Simulation summary

According to PBEsol on HSE06 geometries, the Al_Si-V_O associate in zircon-type ZrSiO₄ (charge +2, spin 1/2, about C1 symmetry, nucleus: Zr with 8 O at 2.10 to 2.28 Å, 2.24 Å from the atom with the most spin) (remark: the isotropic part lacks core polarization) has a ⁹¹Zr anisotropic hyperfine coupling constant b (A∥ = a + 2b) of 0.27 MHz.
At the r²SCAN level, an O atom (bonded to 1 Ga and 3 Zn; 3.06 Å from the defect) at an O vacancy holding two H (charge 0; as two H on metals; the missing O was bonded to 2 In, 1 Ga and 1 Zn; nearest metals In at 2.0 Å, In at 2.2 Å, Ga at 2.3 Å, Zn at 2.8 Å and Ga at 3.3 Å) in amorphous oxide with a metal composition of In:Ga:Zn = 3:1:2 (remark: such values missed their lab check; a learned potential made the glass; includes a lasting rearrangement of the glass) shows a ¹⁷O quadrupolar coupling constant C_Q of -2.58 MHz and an electric field gradient asymmetry parameter of 0.78.
At the transition-state theory on r²SCAN+rVV10 level, the ligand transfer F* + SiCl(CH3)3 → Cl* + SiF(CH3)3, which hands Cl to a top Hf atom (originally bonded to 6 F) on amorphous HfF4 (1.39 nm² cell) (remark: this method missed its lab check on barriers; one site of one small amorphous model) shows a lg(k/s⁻¹) at 150 °C, reactant already adsorbed of 5.4, a lg(k/s⁻¹) at 250 °C, reactant already adsorbed of 6.8 and a lg(k/s⁻¹) at 350 °C, reactant already adsorbed of 7.7.
According to rev-vdW-DF2, the reaction SiHCl3* → SiHCl2* + Cl* on Si-terminated tetragonal WSi2(112) precovered with 6.4 Br per nm² (1.24 nm² cell) (remark: this method missed its lab check on clean surfaces' barriers; the layer has a lower arrangement that the search missed; the barrier may be too high, as the path starts above the reactants' lowest state; the surface itself rearranges; the layer rearranges into a higher form than its reference, and a lower one may exist) has an E_TS relative to the gas-phase reactant of 1.67 eV and a change in apparent activation energy relative to the clean surface, both measured from the gas phase of 1.54 eV.
According to r²SCAN+rVV10, NH₂ on fluorinated MgO(111) whose bridging F density is 13.1 nm⁻² (coverage 1.09 per nm², intact) has a shortest adsorbate-surface N(ads)···Mg(surf) contact (non-bonded) of 3.43 angstrom and a largest N-H bond length change, adsorbed minus free molecule of 0.000 angstrom.
At the r²SCAN level, the recoil ejection of Ti from the surface of initially bare TiN(100) slab with O in place of N at 1.4 per nm² (kick along the outward normal to the Ti atom, which has 4 Ti-N and 1 Ti-O bonds to the surface and lies 0.20 Å below the highest atom, 0.71 nm² cell at 0 K) shows a mean length of its Ti-N bonds to the surface before the kick of 2.06 angstrom, a titanium–oxygen bond length to the surface before the kick of 2.22 angstrom, a q(Ti) of the kicked atom (Bader partitioning, before recoil) of 1.76 e, a mean Bader charge on the bonded N neighbors before the kick of -1.75 e and a mean Bader charge on the bonded O neighbors before the kick of -1.42 e.
At the DD-RSH-CAM level, a Sr_Ti center in rhombohedral BaTiO₃ shows a Sr dopant offset from the lattice site at q = 0 of 0.25 angstrom.
At the HISS level, the V_Si-Hᵢ associate in zinc blende SiGe (an ordered alloy, net spin 1 μB at charge 0 and 2 μB at charge -1) (remark: the spin is unsure; this method missed its lab check) shows a (0/1-) CTL above the VBM of 0.60 eV and a (0/1-) CTL below the CBM of 0.76 eV.
At the PBEsol level, a 2-atom titanium nucleus on the surface of monolayer WS₂ (lowest form found, unreacted with the surface) (remark: the same calculation in r2SCAN+rVV10 missed its lab check; the intact adatom is only metastable; rests on an intact structure that is metastable against reacting with the surface) shows a −E_form per atom of the adsorbed cluster, relative to isolated adatoms (positive = stable) of 0.82 eV and a detachment energy of one atom to an isolated adatom of 1.64 eV.
At the rev-vdW-DF2//r²SCAN+rVV10 level, the reaction N(surface) + 3 HF(g) → 3 F(surface) + NH3(g) on NbN(100), bare before modification, with each of 1.3 N per nm² replaced by 3 F (0.78 nm² cell) (remark: not checked against measurements) shows an average reaction energy from zero to this coverage of -3.47 eV.
According to r²SCAN, Ag on Ni's site in amorphous Ni50Zr50 (mean over sites) (remark: this method missed its lab check; a learned potential made the glass; only 1 site gave a value; sites were chosen for an easy hop of the host's atom) has a ΔQ relative to Ni self-diffusion (ΔE_m − E_b, vacancy mechanism, E_b > 0 for attraction) of -0.22 eV.
According to optB88-vdW//rev-vdW-DF2, the reaction Ni(dmap)2* → Ni(dmap)* + dmap* on Al/Ni-terminated NiAl(110) precovered with 1.8 CH3CH(CH2)CH3 per nm² (1.64 nm² cell, dmap: 1-dimethylamino-2-propoxide) (remark: the same calculation in rev-vdW-DF2 missed its lab check on clean surfaces' barriers; the path may rise further; any barrier to entering the layer is left out; only an estimate, as no saddle converged; DFT didn't follow the whole path) has an E_TS relative to the gas-phase reactant of -2.35 eV.